First-principles data

indium gallium oxide (amorphous, 1 In per 5 Ga), Ga atom (bonded to 5 O at 1.82 to 2.13 Å), quenched structure 1, no defects by HSE06 on r2SCAN geometries (remark: such values missed their lab check; a learned potential made the glass) → C_Q (e²qQ/h) of ⁷¹Ga 13.9 MHz
amorphous In-Ga oxide (In:Ga = 1:1), Ga atom (bonded to 5 O at 1.88 to 1.98 Å), defect-free, quenched sample 1 by HSE06 on r2SCAN geometries (remark: such values missed their lab check; a learned potential made the glass) → C_Q (e²qQ/h) of ⁷¹Ga 7.8 MHz
gaseous Al(N(CH3)2)2(CH3), 10 Pa in 100 Pa of N2 by unimolecular rate theory on ωB97M-V//PBE0-D3(BJ) (remark: this method missed its lab check on main-group rates) → base-10 logarithm of the total one-step unimolecular dissociation rate in s⁻¹ at 100 °C -11.9, base-10 logarithm of the total one-step unimolecular dissociation rate in s⁻¹ at 200 °C -6.6, base-10 logarithm of the total one-step unimolecular dissociation rate in s⁻¹ at 300 °C -3.2, base-10 logarithm of the total one-step unimolecular dissociation rate in s⁻¹ at 400 °C -0.7, T_dec (total one-step unimolecular decomposition rate = 0.01 s⁻¹) 345 °C
indium zinc oxide (amorphous, 2 In per 1 Zn), O atom (of a hydroxyl; neighbours Zn at 2.08 Å (which has 5 O), In at 2.24 Å (5 O), Zn at 2.26 Å (5 O); H at 0.980 Å; 0.98 Å from the defect) at interstitial H (charge -1; as a hydroxyl; nearest metals Zn at 2.5 Å, Zn at 2.6 Å, In at 2.6 Å, In at 2.6 Å and In at 2.8 Å) by LAK ΔSCF on r2SCAN geometries (remark: a learned potential made the glass; it may ionize in a larger cell; metals trap two of the electrons, and in HSE06 such forms are almost never as stable as charge +1; includes a lasting rearrangement of the glass; without the cell's charged background, about 0.2 eV higher per unit of positive charge) → O 1s XPS binding energy shift vs. the mean over O atoms in the defect-free film 1.24 eV